First-principles data

- Ca-doped antipolar orthorhombic Pbca Hf0.5Zr0.5O2 with 3.12% Ca on the cation sites and 1.56% charge-compensating O vacancies on the O sites, clamped to the polar phase's (111) plane at 0% biaxial strain, in its own lowest orientation, one quasi-random Zr16Hf15CaO63 cell: r2SCAN+rVV10 (remark: not checked against measurements) energy relative to the polar Pca21 film -13.7 meV per formula unit
- Ce-substituted Hf0.5Zr0.5O2 (monoclinic, P21/c) with a Ce cation fraction of 6.25%, clamped to the polar phase's (001) plane at -2% biaxial strain, in its own lowest orientation, one quasi-random Hf15Zr15Ce2O64 cell: DFT (LDA) (remark: not checked against measurements) energy relative to the polar Pca21 film -16.1 meV per formula unit
- Y-doped antipolar orthorhombic Pbca ZrO2 with 6.25% Y on the cation sites and 1.56% charge-compensating O vacancies on the O sites, clamped to the polar phase's (111) plane at +2% biaxial strain, in its own lowest orientation, one quasi-random Zr30Y2O63 cell: r2SCAN+rVV10 (remark: not checked against measurements) energy relative to the polar Pca21 film -3.4 meV per formula unit
- HfO2, orthorhombic, space group Pbcn (No. 60), clamped to the polar phase's (111) plane at +2% biaxial strain, in its own lowest orientation: DFT-PBEsol (remark: not checked against measurements) energy relative to the polar Pca21 film 53.1 meV per formula unit
- tetragonal (P42/nmc) ZrO2 with Sr on 3.12% of the cation sites and compensating vacancies on 1.56% of the O sites, clamped to the polar phase's (111) plane at -3% biaxial strain, in its own lowest orientation, one quasi-random Zr31SrO63 cell: r2SCAN+rVV10 (remark: this method missed its lab check; the tetragonal cell is distorted, and is tetragonal only on average) energy relative to the polar Pca21 film -41.7 meV per formula unit
- monoclinic (P21/c) HfO2 with Sr on 3.12% of the cation sites and compensating vacancies on 1.56% of the O sites, clamped to the polar phase's (111) plane at -2% biaxial strain, in its own lowest orientation, one quasi-random Hf31SrO63 cell: DFT (LDA) (remark: not checked against measurements; the monoclinic phase is strongly distorted) energy relative to the polar Pca21 film 29.0 meV per formula unit
- Si-substituted Pca2₁ HfO2, 6.25% of cation sites, clamped to the polar phase's (111) plane at 0% biaxial strain, in its own lowest orientation, one quasi-random Hf30Si2O64 cell: DFT-r2SCAN (remark: not checked against measurements) energy relative to the polar Pca21 film 0.0 meV per formula unit
- Mg-doped antipolar orthorhombic Pbca Hf0.5Zr0.5O2 with 3.12% Mg on the cation sites and 1.56% charge-compensating O vacancies on the O sites, clamped to the polar phase's (001) plane at -1% biaxial strain, in its own lowest orientation, one quasi-random Zr16Hf15MgO63 cell: DFT-r2SCAN (remark: not checked against measurements) energy relative to the polar Pca21 film -15.5 meV per formula unit
- antipolar orthorhombic Pbca Hf0.5Zr0.5O2 with a silicon cation fraction of 6.25%, clamped to the polar phase's (111) plane at 0% biaxial strain, in its own lowest orientation, one quasi-random Hf15Zr15Si2O64 cell: DFT-PBEsol (remark: not checked against measurements) energy relative to the polar Pca21 film 19.5 meV per formula unit
- Ba-doped polar orthorhombic ZrO2 (Pca2₁) with Ba on 3.12% of cation sites and charge-compensating vacancies on 1.56% of O sites, clamped to the polar phase's (001) plane at -3% biaxial strain, in its own lowest orientation, one quasi-random Zr31BaO63 cell: DFT-r2SCAN (remark: not checked against measurements) energy relative to the polar Pca21 film -57.2 meV per formula unit
- tetragonal (P42/nmc) ZrO2 with Ti on 6.25% of the cation sites, clamped to the polar phase's (001) plane at -3% biaxial strain, in its own lowest orientation, one quasi-random Zr30Ti2O64 cell: r2SCAN+rVV10 (remark: this method missed its lab check) energy relative to the polar Pca21 film -13.1 meV per formula unit
- monoclinic P21/c Hf0.5Zr0.5O2, clamped to the polar phase's (001) plane at -2% biaxial strain, in its own lowest orientation, one quasi-random Hf16Zr16O64 cell: r2SCAN+rVV10 (remark: not checked against measurements) energy relative to the polar Pca21 film -31.1 meV per formula unit
- tetragonal (P42/nmc) phase of HfO2 doped with Ca on 3.12% of cation sites, with 1.56% of the O sites vacant for charge compensation, clamped to the polar phase's (111) plane at -3% biaxial strain, in its own lowest orientation, one quasi-random Hf31CaO63 cell: r2SCAN+rVV10 (remark: this method missed its lab check; the tetragonal cell is distorted, and is tetragonal only on average) energy relative to the polar Pca21 film -23.2 meV per formula unit
- tetragonal (P42/nmc) phase of ZrO2 doped with Al on 6.25% of cation sites, with 1.56% of the O sites vacant for charge compensation, clamped to the polar phase's (001) plane at +1% biaxial strain, in its own lowest orientation, one quasi-random Zr30Al2O63 cell: DFT (LDA) (remark: the same calculation in r2SCAN+rVV10 missed its lab check; the tetragonal cell is distorted, and is tetragonal only on average) energy relative to the polar Pca21 film -2.7 meV per formula unit
- monoclinic (P21/c) ZrO2 with Si on 6.25% of the cation sites, clamped to the polar phase's (001) plane at -3% biaxial strain, in its own lowest orientation, one quasi-random Zr30Si2O64 cell: DFT-r2SCAN (remark: not checked against measurements) energy relative to the polar Pca21 film -41.4 meV per formula unit
- nonpolar orthorhombic Pbcn polymorph of HfO2 at an Mg cation fraction of 3.12% and a compensating O-vacancy site fraction of 1.56%, clamped to the polar phase's (001) plane at -1% biaxial strain, in its own lowest orientation, one quasi-random Hf31MgO63 cell: r2SCAN+rVV10 (remark: not checked against measurements) energy relative to the polar Pca21 film 70.7 meV per formula unit
- antipolar orthorhombic Pbca ZrO2 with a cerium cation fraction of 6.25%, clamped to the polar phase's (001) plane at 0% biaxial strain, in its own lowest orientation, one quasi-random Zr30Ce2O64 cell: DFT-PBEsol (remark: not checked against measurements) energy relative to the polar Pca21 film -6.4 meV per formula unit
- tetragonal (P42/nmc) ZrO2 with Sc on 6.25% of the cation sites and compensating vacancies on 1.56% of the O sites, clamped to the polar phase's (001) plane at -3% biaxial strain, in its own lowest orientation, one quasi-random Zr30Sc2O63 cell: DFT-r2SCAN (remark: the same calculation in r2SCAN+rVV10 missed its lab check) energy relative to the polar Pca21 film -20.6 meV per formula unit
- La-doped antipolar orthorhombic Pbca Hf0.5Zr0.5O2 with 6.25% La on the cation sites and 1.56% charge-compensating O vacancies on the O sites, clamped to the polar phase's (111) plane at +2% biaxial strain, in its own lowest orientation, one quasi-random Hf15Zr15La2O63 cell: DFT-PBEsol (remark: not checked against measurements) energy relative to the polar Pca21 film -7.5 meV per formula unit
- monoclinic (P21/c) HfO2 with Al on 6.25% of the cation sites and compensating vacancies on 1.56% of the O sites, clamped to the polar phase's (001) plane at +1% biaxial strain, in its own lowest orientation, one quasi-random Hf30Al2O63 cell: DFT-PBEsol (remark: not checked against measurements) energy relative to the polar Pca21 film -55.5 meV per formula unit
- tetragonal (P42/nmc) phase of Hf0.5Zr0.5O2 doped with Sc on 6.25% of cation sites, with 1.56% of the O sites vacant for charge compensation, clamped to the polar phase's (001) plane at -3% biaxial strain, in its own lowest orientation, one quasi-random Hf15Zr15Sc2O63 cell: r2SCAN+rVV10 (remark: this method missed its lab check) energy relative to the polar Pca21 film -2.1 meV per formula unit
- antipolar orthorhombic (Pbca) HfO2 with uncompensated vacancies on 1.56% of the O sites, clamped to the polar phase's (001) plane at -2% biaxial strain, in its own lowest orientation, Hf32O63 cell: DFT-PBEsol (remark: not checked against measurements) energy relative to the polar Pca21 film -45.3 meV per formula unit
- tetragonal (P42/nmc) phase of Hf0.5Zr0.5O2 doped with Gd on 6.25% of cation sites, with 1.56% of the O sites vacant for charge compensation, clamped to the polar phase's (111) plane at +2% biaxial strain, in its own lowest orientation, one quasi-random Hf15Zr15Gd2O63 cell: DFT (LDA) (remark: the same calculation in r2SCAN+rVV10 missed its lab check; the tetragonal cell is distorted, and is tetragonal only on average) energy relative to the polar Pca21 film 0.9 meV per formula unit
- polar orthorhombic (Pca21) ZrO2 with Gd on 6.25% of the cation sites and compensating vacancies on 1.56% of the O sites, clamped to the polar phase's (001) plane at +3% biaxial strain, in its own lowest orientation, one quasi-random Zr30Gd2O63 cell: r2SCAN+rVV10 (remark: not checked against measurements) energy relative to the polar Pca21 film -24.0 meV per formula unit
- Ge-substituted Pca2₁ Hf0.5Zr0.5O2, 6.25% of cation sites, clamped to the polar phase's (111) plane at +2% biaxial strain, in its own lowest orientation, one quasi-random Hf15Zr15Ge2O64 cell: DFT-r2SCAN (remark: not checked against measurements) energy relative to the polar Pca21 film 0.0 meV per formula unit
- Ge-substituted Pca2₁ ZrO2, 6.25% of cation sites, clamped to the polar phase's (111) plane at 0% biaxial strain, in its own lowest orientation, one quasi-random Zr30Ge2O64 cell: r2SCAN+rVV10 (remark: not checked against measurements) energy relative to the polar Pca21 film 0.0 meV per formula unit
- Mg-doped polar orthorhombic ZrO2 (Pca2₁) with Mg on 3.12% of cation sites and charge-compensating vacancies on 1.56% of O sites, clamped to the polar phase's (001) plane at 0% biaxial strain, in its own lowest orientation, one quasi-random Zr31MgO63 cell: DFT (LDA) (remark: not checked against measurements) energy relative to the polar Pca21 film 0.0 meV per formula unit
- tetragonal (P42/nmc) phase of HfO2 doped with Sc on 6.25% of cation sites, with 1.56% of the O sites vacant for charge compensation, clamped to the polar phase's (001) plane at -3% biaxial strain, in its own lowest orientation, one quasi-random Hf30Sc2O63 cell: HSE06 on r2SCAN+rVV10 geometries (remark: the same calculation in r2SCAN+rVV10 missed its lab check) energy relative to the polar Pca21 film 14.5 meV per formula unit
- polar orthorhombic (Pca21) ZrO2, clamped to the polar phase's (001) plane at -2% biaxial strain, in its own lowest orientation: HSE06 on r2SCAN+rVV10 geometries (remark: not checked against measurements) energy relative to the polar Pca21 film -19.8 meV per formula unit
- antipolar orthorhombic (Pbca) Hf0.5Zr0.5O2 with Ga on 6.25% of the cation sites and compensating vacancies on 1.56% of the O sites, clamped to the polar phase's (111) plane at +1% biaxial strain, in its own lowest orientation, one quasi-random Hf15Zr15Ga2O63 cell: HSE06 on r2SCAN+rVV10 geometries (remark: not checked against measurements) energy relative to the polar Pca21 film 6.5 meV per formula unit
- Ti-substituted Pca2₁ HfO2, 6.25% of cation sites, clamped to the polar phase's (111) plane at -1% biaxial strain, in its own lowest orientation, one quasi-random Hf30Ti2O64 cell: DFT-PBEsol (remark: not checked against measurements) energy relative to the polar Pca21 film 0.0 meV per formula unit